First-principles data

α-cristobalite SiO2(101) with 4.9 single silanols per nm², C atom (bonded to H, O and 2 C; one of 4 alike) of intact adsorbed Hf(OiPr)4, coverage 0.61 per nm² / r2SCAN ΔSCF on r2SCAN+rVV10 geometries (remark: its lab check passed, but had no case like this; at best metastable, as a reacted form is lower) / binding energy Eb of the carbon 1s level with respect to the vacuum level of the surface without adsorbates (calibrated to one measured line) 291.61 eV